First-principles data

When H4NI (space group No. 129) is calculated with r²SCAN+D3(BJ), the lattice constant a is 6.081 angstrom and the unit cell dimension c is 4.337 angstrom. In the lab, it shows a = 4.315 Å (tetragonal CsCl type, below -42 C). When F on the O site (FO) in Sr5Bi2O2 (space group No. 123) (1 in 8) is calculated with r²SCAN, the lattice constant a is 5.120 angstrom, the unit cell dimension c is 10.04 angstrom, the mean dopant-site bond length (CN = 5) is 2.691 angstrom and the change in cell volume per atom is 0.966 %. We ran r²SCAN on Cd on the Pd site (CdPd) (next to 5 Pd and 5 Ti) in Ti3Pd5 (space group No. 123) (10% Cd) and found that its lattice constant a is 3.291 angstrom, its unit cell dimension c is 11.56 angstrom, its mean dopant-site bond length (CN = 10) is 2.818 angstrom and its change in cell volume per atom is 1.959 %. We ran r²SCAN on YC3O6H3 (space group R3m) and found that its lattice constant a is 10.36 angstrom and its unit cell dimension c is 3.962 angstrom. When C on the O site (CO) in IrO2 (space group No. 136) (3.12% C) is calculated with r²SCAN, the lattice constant a is 4.497 angstrom, the unit cell dimension c is 3.162 angstrom, the mean dopant-site bond length (CN = 3) is 1.917 angstrom and the change in cell volume per atom is 0.409 %. We ran r²SCAN on Al on the Fe site (AlFe) in Ba3Fe2InO9 (space group No. 164) (1 in 4) and found that its lattice constant a is 5.660 angstrom, its unit cell dimension c is 6.948 angstrom, its mean dopant-site bond length (CN = 6) is 1.985 angstrom and its change in cell volume per atom is -0.326 %. When In on the Sn site (InSn) in BaCu2SnSe4 (space group No. 40) (1 in 4) is calculated with r²SCAN, the lattice constant a is 11.02 angstrom, the lattice parameter b is 11.42 angstrom, the unit cell dimension c is 6.791 angstrom, the mean dopant-site bond length (CN = 4) is 2.595 angstrom and the change in cell volume per atom is -0.037 %. We ran r²SCAN on Ge3Si (space group Cm) (remark: doubtful: a label or description may not fit the structure that was computed) and found that its lattice constant a is 6.870 angstrom, its lattice parameter b is 3.967 angstrom and its unit cell dimension c is 25.98 angstrom. When Nb on the Ti site (NbTi) (site 1 of 2) in Cu2Ti3O8 (space group No. 12) (1 in 6) is calculated with r²SCAN (remark: not the ground state), the lattice constant a is 9.674 angstrom, the lattice parameter b is 5.864 angstrom, the unit cell dimension c is 5.142 angstrom, the mean dopant-site bond length (CN = 6) is 1.991 angstrom and the change in cell volume per atom is 1.917 %. When H2Cu3O2F4 (space group No. 14) is calculated with r²SCAN (remark: not the ground state), the lattice constant a is 5.502 angstrom, the lattice parameter b is 4.797 angstrom and the unit cell dimension c is 9.823 angstrom. We ran r²SCAN on FrTl3I4 (space group No. 65) and found that its lattice constant a is 10.35 angstrom, its lattice parameter b is 14.56 angstrom and its unit cell dimension c is 5.126 angstrom. When In3Ga3PSb5 (space group No. 8) is calculated with HSE, the lattice constant a is 14.58 angstrom, the lattice parameter b is 4.407 angstrom, the unit cell dimension c is 12.47 angstrom and the lattice parameter β (conventional cell) is 115.1 deg. When Ga substituting for Co in Fe6CoGe (space group P4/mmm) (1 in 4) is calculated with r²SCAN, the lattice constant a is 4.036 angstrom, the unit cell dimension c is 5.856 angstrom, the mean dopant-site bond length (CN = 8) is 2.519 angstrom and the change in cell volume per atom is 0.496 %. When Sb on the Se site (SbSe) (site 2 of 4) in ordered GeS0.375Se0.5Te0.125 (space group No. 8) (1 in 12) is calculated with GGA-PBEsol, the lattice constant a is 6.735 angstrom, the lattice parameter b is 3.890 angstrom, the unit cell dimension c is 26.24 angstrom, the mean dopant-site bond length (CN = 6) is 2.811 angstrom and the change in cell volume per atom is 0.116 %. When Bi on the In site (BiIn) in inverse perovskite La3InO (1 in 8) is calculated with r²SCAN, the lattice constant a is 5.081 angstrom, the mean dopant-site bond length (CN = 12) is 3.599 angstrom and the change in cell volume per atom is -0.193 %. We ran r²SCAN on Co6BGe2 (space group P-62m) and found that its lattice constant a is 6.325 angstrom and its unit cell dimension c is 2.765 angstrom.